DFT results

We ran r2SCAN+rVV10 on the reaction O-H* + HfCp2Me2 → O-Hf(C5H5)2Me* + CH4 (HfCp2Me2 = bis(cyclopentadienyl)dimethylhafnium) at a full inhibitor layer of acetic acid (bound by AcOH + OH* → C2H3O2* + H2O; 3.4 per nm²) on a-SiO2 (4.1 OH/nm²) (1.45 nm² of surface per supercell) (remark: one patch of a glass that a learned potential made; the slab has a lower form) and found that its TS bond length of the reacting H–C pair is 1.41 angstrom, its TS bond length of the reacting Hf–O pair is 3.86 angstrom, its TS bond length of the reacting O–H pair is 1.23 angstrom and its TS bond length of the reacting Hf–C pair is 2.40 angstrom.
When the reaction O-H* + MoCp2H2 → O-MoH2(C5H5)* + CpH (MoCp2H2 = bis(cyclopentadienyl)dihydridomolybdenum) at a full inhibitor layer of (dimethylamino)trimethylsilane (bound by SiMe3(NMe2) + H* → SiC3H9* + C2H7N; 2.7 per nm²), less one molecule per cell, on a-Al2O3 (7.2 OH/nm²) (1.11 nm² of surface per supercell) is calculated with r2SCAN+rVV10 (remark: one patch of a glass that a learned potential made; the slab has a lower form), the TS bond length of the reacting H–C pair is 1.37 angstrom, the TS bond length of the reacting Mo–O pair is 2.00 angstrom, the TS bond length of the reacting O–H pair is 1.27 angstrom, the reacting Mo-C distance at the transition state, shortest of 5 is 2.40 angstrom and the longest of 5 reacting Mo–C distances in the TS geometry is 3.65 angstrom.
When the reaction N-H* + MoCp2H2 → N-MoH2(C5H5)* + CpH (MoCp2H2 = bis(cyclopentadienyl)dihydridomolybdenum) at a full inhibitor layer of acetylacetone (enol) (bound by Hacac + NH2* → C5H7O2* + NH3; 3.4 per nm²), less one molecule per cell, on a-Si3N4 with 4.3 NH2/nm² and 4.3 NH/nm² (1.16 nm² of surface per supercell) is calculated with r2SCAN+rVV10 (remark: a spectator ligand has slipped on or left its metal; one patch of a glass that a learned potential made; the slab has a lower form), the TS bond length of the reacting H–C pair is 2.33 angstrom, the TS bond length of the reacting Mo–N pair is 2.50 angstrom, the TS bond length of the reacting N–H pair is 1.49 angstrom, the reacting Mo-C distance at the transition state, shortest of 5 is 2.29 angstrom and the longest of 5 reacting Mo–C distances in the TS geometry is 2.34 angstrom.
When the reaction O-H* + Ru(tmm)(CO)3 → O-Ru(CO)3(tmm·H)* (Ru(tmm)(CO)3 = tricarbonyl(trimethylenemethane)ruthenium) at a full inhibitor layer of butylphosphonic acid (bound by BuPO3H2 + OH* → PC4H10O3* + H2O; 1.4 per nm²) on amorphous WO3 surface bearing 4.1 OH groups per square nanometer, a model of the native oxide on W metal (1.46 nm² of surface per supercell) is calculated with r2SCAN+rVV10 (remark: one patch of a glass that a learned potential made), the TS bond length of the reacting H–C pair is 1.36 angstrom, the TS bond length of the reacting Ru–O pair is 3.26 angstrom, the TS bond length of the reacting O–H pair is 1.39 angstrom and the TS bond length of the reacting Ru–C pair is 2.34 angstrom.
When the reaction [C4H9O3P]H* + Hf(MeCp)2Me(OMe) → [C4H9O3P]Hf(MeCp)2(OMe)* + CH4 (Hf(MeCp)2Me(OMe) = methoxo(methyl)bis(methylcyclopentadienyl)hafnium) at a full inhibitor layer of butylphosphonic acid (bound by BuPO3H2 → PC4H10O3* + ½ H2; 5.4 per nm²), less one molecule per cell, on bare Cu(111) (1.48 nm² cell) is calculated with r2SCAN+rVV10 (remark: the reference layer relaxed to a lower form), the TS bond length of the reacting H–C pair is 1.30 angstrom, the TS bond length of the reacting Hf–O pair is 3.57 angstrom, the TS bond length of the reacting O–H pair is 1.29 angstrom and the TS bond length of the reacting Hf–C pair is 2.45 angstrom.
When the reaction O-H* + Hf(MeCp)2Me(OMe) → O-Hf(MeCp)2(OMe)* + CH4 (Hf(MeCp)2Me(OMe) = methoxo(methyl)bis(methylcyclopentadienyl)hafnium) at a full inhibitor layer of (dimethylamino)trimethylsilane (bound by SiMe3(NMe2) + H* → SiC3H9* + C2H7N; 2.5 per nm²), less one molecule per cell, on a-HfO2 (6.7 OH/nm²) (1.19 nm² of surface per supercell) is calculated with r2SCAN+rVV10 (remark: a spectator ligand has slipped on or left its metal; an unconfirmed saddle; one patch of a glass that a learned potential made), the TS bond length of the reacting H–C pair is 1.46 angstrom, the TS bond length of the reacting Hf–O pair is 2.19 angstrom, the TS bond length of the reacting O–H pair is 1.17 angstrom and the TS bond length of the reacting Hf–C pair is 2.51 angstrom.
When the reaction [C4H9O3P]H* + Ru(EtCp)2 → [C4H9O3P]Ru(EtCp)* + EtCpH (Ru(EtCp)2 = bis(ethylcyclopentadienyl)ruthenium) at a full inhibitor layer of butylphosphonic acid (bound by BuPO3H2 + H* → PC4H10O3* + H2; 5.1 per nm²), less one molecule per cell, on H-terminated Si(100)-(2×1), one H per surface dimer atom (1.18 nm² of surface per supercell) is calculated with r2SCAN+rVV10, the TS bond length of the reacting H–C pair is 1.52 angstrom, the TS bond length of the reacting Ru–O pair is 2.19 angstrom, the TS bond length of the reacting O–H pair is 1.41 angstrom, the reacting Ru-C distance at the transition state, shortest of 5 is 2.28 angstrom and the longest of 5 reacting Ru–C distances in the TS geometry is 3.62 angstrom.
We ran r2SCAN+rVV10 on the reaction O-H* + Ru(tmm)(CO)3 → O-Ru(CO)3(tmm·H)* (Ru(tmm)(CO)3 = tricarbonyl(trimethylenemethane)ruthenium) at a full inhibitor layer of 3-hexyne (bound by hexyne + H* → C6H11*; 3.0 per nm²) on hydroxylated m-ZrO2(-111) with 4.5 × 10¹⁴ bridging OH/cm² (1.33 nm² of surface per supercell) and found that its TS bond length of the reacting H–C pair is 1.40 angstrom, its TS bond length of the reacting Ru–O pair is 2.16 angstrom, its TS bond length of the reacting O–H pair is 1.20 angstrom and its TS bond length of the reacting Ru–C pair is 3.26 angstrom.